Ca$_2$PdPt$_5$Al$_4$ (space group Cmmm, No. 65) was studied in r2SCAN, where its average distance between Pd and its 8 nearest neighbours equals 2.668 Å.

Within PBEsol, a neutral Ru vacancy in RuNi6Cu (space group P4/mmm) (32-atom cell) is found to have a density of states within about 0.4 eV of the Fermi energy of 1.529 states/eV per atom, a spin polarization ratio near the Fermi energy of -19.54 %, a total magnetic moment per cell of 8.53 μB and a largest local spin magnetic moment μ$_{spin}$ of 0.412 μB.

A neutral Si vacancy defect (8-fold site) in Zr$_5$Si$_4$ (space group P6$_3$/mcm, No. 193) (36-atom simulation cell) was studied in HISS, where its density of states within about 0.4 eV of the Fermi energy equals 0.388 states/eV per atom.

Within PBEsol, the (100) facet of SrMgGe (space group Pnma, No. 62) (slab thickness = 15.5 Å) is found to have an E$_{vac}$ − E$_F$ of 4.16 eV.

A two-dimensional structure of Ti$_2$PdS$_6$ (space group P$\bar{1}$, No. 2) (2 ML) was studied in HSE06+D3, where its VBM depth below vacuum equals 6.19 eV.

A neutral Pd vacancy (next to 11 Pd and 1 Si) in Pd5Si (space group Cmcm) (36-atom cell, Si-rich) was studied in PBEsol, where its energy of formation equals 0.66 eV.

Within HSE06, the (110) facet of ScCrO$_4$ (space group I4$_1$/amd, No. 141) (slab thickness = 9.5 Å) is found to have a VBM depth below vacuum of 5.99 eV.

Within PBEsol, Mg$_6$Pd$_5$Sn (space group Immm, No. 71) is found to have a lowest q = 0 optical phonon frequency ν$_{opt}$ (minus sign if imaginary) of 57.02 cm^-1.

Within PBEsol, Ga on the Al site in MgAu$_8$Al$_2$ (space group P$\bar{1}$, No. 2) (sublattice concentration 1/6) is found to have a density of states within about 0.4 eV of the Fermi energy of 0.246 states/eV per atom.

Within PBEsol, MnCoFe$_2$Pd$_6$Ni$_6$ (space group I4mm, No. 107) is found to have a formation enthalpy of -0.03 eV/atom.

Within MACE-MPA-0 (machine-learned potential), a neutral Ge-on-Si antisite defect (site 2 of 2) in Ti$_5$Pt$_5$Ge$_2$Si$_3$ (space group Imm2, No. 44) (30-atom supercell, referenced to the pure elements) is found to have an energy of formation of 0.27 eV.

The (100) facet of Ru$_3$CoAl$_4$ (space group I4/mmm, No. 139) (slab thickness = 4.2 Å) was studied in r2SCAN, where its γ$_{surf}$ equals 2.40 J/m2.